Simulation summary

| crystal | space group | functional | result |
|---|---|---|---|
| MgMnSe2 | R3m, No. 160 | r²SCAN+rVV10 | calculated slope of the minimum direct gap vs. ln(V/V_0) -2.65 eV; d ln μ/d ln V of the magnetic moment μ 0.15; bulk modulus (K) 52.7 GPa |
| K2Sc2TeS6 | C2/m, No. 12 | r²SCAN+rVV10 | calculated slope of the minimum direct gap vs. ln(V/V_0) -0.56 eV; bulk modulus (K) 40.7 GPa |
| K7NbAs4 | Pmn21, No. 31 | r²SCAN+rVV10 | calculated slope of the minimum direct gap vs. ln(V/V_0) -1.76 eV; bulk modulus (K) 19.2 GPa |
| AcMgH5 | Cmcm, No. 63 | DFT (r2SCAN) | calculated slope of the minimum direct gap vs. ln(V/V_0) 0.77 eV; bulk modulus (K) 63.8 GPa |
| W2MoSe6 | P3m1, No. 156 | r²SCAN+rVV10 | calculated slope of the minimum direct gap vs. ln(V/V_0) -0.98 eV; bulk modulus (K) 34.8 GPa |
| C5H11KO8S | P21, No. 4 | r²SCAN+rVV10 | calculated slope of the minimum direct gap vs. ln(V/V_0) -4.09 eV; bulk modulus (K) 25.9 GPa |
| MgPdF4 | Cmmm, No. 65 | DFT (r2SCAN) | calculated slope of the minimum direct gap vs. ln(V/V_0) -1.90 eV; d ln μ/d ln V of the magnetic moment μ 0.02; bulk modulus (K) 95.5 GPa |
| stenonite (Sr2Al(CO3)F5) | - | DFT (r2SCAN) | calculated slope of the minimum direct gap vs. ln(V/V_0) -6.57 eV; bulk modulus (K) 65.0 GPa |